compound	case	functional	remark	electronic energy of the doublet relative to the quartet [eV]
gaseous IrFCl3	name: trichlorofluoroiridium	ωB97M-V//ωB97X-D3(BJ)	-	0.44
gaseous RuBr2(CO)⁺	quartet, cation of: dibromo(carbonyl)ruthenium	PBE0-D3(BJ)//ωB97X-D3(BJ)	a ground state's spin is unsure	0.16